LAK ΔSCF on r²SCAN geometries run on amorphous InGaZnO₄, O atom (of a hydroxyl; neighbours Zn at 1.94 Å (which has 4 O), In at 2.15 Å (5 O), In at 2.30 Å (5 O); H at 1.016 Å; 1.02 Å from the defect) at interstitial H (charge +1; as a hydroxyl; nearest metals In at 2.5 Å, Ga at 2.5 Å, Zn at 2.5 Å, In at 2.5 Å and In at 3.0 Å) (remark: a learned potential made the glass; without the cell's charged background, about 0.2 eV higher per unit of positive charge) finished: core-level O 1s binding-energy shift (relative to its element's mean in the defect-free film) = 1.53 eV
r²SCAN ΔSCF on r²SCAN+rVV10 geometries run on α-cristobalite SiO₂(101) surface with 4.9 single silanol groups per nm², O atom (in C2H7HfO3; bonded to H and Hf; accepting an H bond from O) of the adsorbed product of the step O-Hf(OMe)3* + H2O → O-Hf(OH)(OMe)2* + MeOH (earlier: Hf(OMe)4 monomer binds at O-H and loses OMe as MeOH), adsorption density 0.61 nm⁻² (remark: not checked against measurements; the product may have lower forms) finished: core-level O 1s binding-energy shift (relative to O bonded to 2 H in gaseous H2O) = -2.22 eV, initial-state part of the O 1s shift (relative to O bonded to 2 H in gaseous H2O) = 0.29 eV, final-state (screening) part of the O 1s shift (relative to O bonded to 2 H in gaseous H2O) = -2.51 eV